First-principles data

| formula | case | theory | remark | result |
|---|---|---|---|---|
| amorphous In-Ga-Zn oxide (In:Ga:Zn = 2:1:2) | Zn atom (neighbours O at 1.90, 2.01 and 2.03 Å; H at 1.57 Å; nearest metal Zn at 2.79 Å; 1.57 Å from the defect) at an O vacancy holding one H (charge -1; as H on metal; the missing O was bonded to 1 In, 1 Ga and 2 Zn; nearest metals Ga at 1.5 Å, In at 1.9 Å, Zn at 2.2 Å, In at 3.0 Å and In at 3.6 Å) | HSE06 on r2SCAN geometries | such values missed their lab check; a learned potential made the glass; metals trap two of the electrons, and in HSE06 such forms are almost never as stable as charge +1 | ⁶⁷Zn quadrupole coupling constant (C_Q) 30.0 MHz; quadrupolar asymmetry 0.15 |
| low-cristobalite SiO2(101) with 4.9 single silanol groups per square nanometre | reaction Zr-O-H* + Hf(NMe2)4 → Zr-O-Hf(NMe2)3* + HNMe2 (next cycle's ligand exchange; following O-H* + ZrCl4 → O-ZrCl3* + HCl and then O-ZrCl3* + H2O → O-ZrCl2(OH)* + HCl and then O-ZrCl2(OH)* + H2O → O-ZrCl(OH)2* + HCl and then O-ZrCl(OH)2* + H2O → O-Zr(OH)3* + HCl; the grafted Zr is bonded to one O and one OH of the surface), 1.63 nm² cell | ωB97M-V//r2SCAN+rVV10 | not checked against measurements | E_ads before reaction (negative = bound) -2.21 eV; reaction energy after desorption of the gaseous product, relative to the separated reactants -1.49 eV; energy of the separated products relative to the separated reactants, at the best site found -1.72 eV; reaction energy ΔE, separated reactants → adsorbed products (before desorption) -3.07 eV; desorption energy of the gaseous product 1.58 eV |